crystal; space group; functional; free-carrier plasma frequency [eV]; Fermi-surface rms average of vF [×10⁵ m/s]; bulk resistivity × electron mean free path [×10⁻¹⁶ Ω m²]; smallest principal plasma frequency [eV]; max. plasma freq. [eV]; ρλ along the most favorable axis [×10⁻¹⁶ Ω m²]
orthorhombic Ir3HfSc2; No. 65; r2SCAN; 5.11; 7.53; 14.9; 2.94; 7.73; 6.58
orthorhombic ZnSc; No. 62; r2SCAN; 1.86; 1.73; 27.9; 1.59; 2.00; 24.8
monoclinic Fe2Zr2Ge2C; No. 12; r2SCAN; 2.32; 3.33; 32.6; 2.07; 2.59; 27.0
orthorhombic Fe2Sr4TlO9; No. 42; r2SCAN+U; 1.45; 2.96; 87.6; 0.02; 1.78; 58.3